Calculated properties

Within r²SCAN, IrNi5Cu2 [Immm] is found to have a density of states within about 0.4 eV of the Fermi level of 1.083 states/eV per atom, a spin polarisation near the Fermi level of -42.13 % and a largest spin moment on one atom of 0.585 μB.

The neutral gallium vacancy (12-fold site) in Ga6Cu4La [#187] (calculated in a cell of 33 atoms) was studied in r²SCAN, where its density of states within about 0.4 eV of the Fermi level equals 0.294 states/eV per atom.

CaPd4P2 [P42/mnm] was studied in MS-B86bl, where its density of states within about 0.4 eV of the Fermi level equals 0.496 states/eV per atom.

Chromium at the zirconium position (8-fold site) in D88 Zr5Si3 (on 1 of 20 sublattice sites) was studied in r²SCAN, where its density of states within about 0.4 eV of the Fermi level equals 0.526 states/eV per atom.